DFT results

* Mo1 W1 (Cmmm, #65), (010) surface plane, slab thickness = 18.0 Å: r2SCAN meta-GGA (remark: doubtful: it includes the strain energy of another functional's geometry) surface energy σ 3.2 J/m2
* CsCl-type LiAg (Pm-3m, #221), (110) surface plane, slab thickness = 4.4 Å: PBE+D3 (remark: doubtful: it includes the strain energy of another functional's geometry) surface energy σ 1.0 J/m2
* Ir1 Pd1 (R-3m, #166), (10-11) surface plane, slab thickness = 4.8 Å: PET-OMat-S (machine-learned potential) surface energy σ 1.8 J/m2
* manganese monosulfide (Fm-3m, #225), (001) surface plane, slab thickness = 9.9 Å: LDA (VWN) (remark: not the ground state; doubtful: it includes the strain energy of another functional's geometry) surface energy σ 0.7 J/m2
* vanadium(IV) oxide(B) (C2/m, #12), (001) surface plane, slab thickness = 6.2 Å: revPBE (remark: doubtful: it includes the strain energy of another functional's geometry) surface energy σ 0.4 J/m2
* rhombohedral lanthanum oxide fluoride, (11-20) surface plane, slab thickness = 8.0 Å: WC surface energy σ 1.0 J/m2
* Fe1 Mo1 P1 (Pnma, #62), (010) surface plane, slab thickness = 3.6 Å: MACE-MPA-0 (machine-learned potential) surface energy σ 2.5 J/m2
* Al1 Ga1 P1 Sb1 (P3m1, #156), (11-20) surface plane, slab thickness = 16.4 Å: PBEsol+D3(BJ) (remark: doubtful: it includes the strain energy of another functional's geometry) surface energy σ 0.7 J/m2
* orthorhombic palladium monogermanide, (001) surface plane, slab thickness = 9.5 Å: rev-vdW-DF2 (remark: doubtful: it includes the strain energy of another functional's geometry) surface energy σ 1.4 J/m2
* nickel monoaluminide (R-3m, #166), (10-10) surface plane, slab thickness = 4.7 Å: GGA-PBE surface energy σ 1.4 J/m2
* Mo1 Si6 W2 (C222, #21), (001) surface plane, slab thickness = 13.2 Å: r2SCAN+rVV10 (remark: doubtful: it includes the strain energy of another functional's geometry) surface energy σ 2.4 J/m2
* Al1 As3 Sc2 (Immm, #71), (001) surface plane, slab thickness = 5.7 Å: GGA-PBE surface energy σ 1.3 J/m2
* α-titanium (P6_3/mmc, #194), (0001) surface plane, slab thickness = 20.4 Å: MEAM (force field) surface energy σ 2.1 J/m2 [measured: Ti (P63/mmc): mean surface energy 1.7 J/m²]
* Nb4C3 (R-3m), (11-20) surface, 4.7 Å film: GGA-PBEsol surface energy σ 3.4 J/m2
* O4 Ti1 V1 (Cmmm, #65), (010) surface plane, slab thickness = 12.9 Å: PET-OMat-S (machine-learned potential) surface energy σ 0.4 J/m2
* NiCuSe2S2 (P2/m), (110) surface, 5.8 Å film: GGA-PBEsol surface energy σ 0.3 J/m2